Computed values

At the r²SCAN level, vacancy-ordered double perovskite K2SnBr6 (Fm-3m, #225) (keeping the K2SeBr6 lattice) (remark: doubtful) shows a harmonic average of the effective mass of holes over crystal directions of 1.047 mₑ.

At the r²SCAN level, Ti2TaCo6Al3 intermetallic (Pmm2, #25) (ε_biax = +1% in the (001) plane) (remark: doubtful) shows a magnetic moment per atom of 0.27 Bohr magnetons per atom.

According to GGA-PBEsol, Ir3Co intermetallic (Cmmm, #65) (ε_biax = +1.5% in the (001) plane) has a magnetic moment per atom of 0.00 Bohr magnetons per atom.

At the rev-vdW-DF2 level, In2Al4N5Sb (P3m1, #156) (ε_biax = +2% in the (0001) plane) shows a strain perpendicular to the (0001) plane of -0.786 %.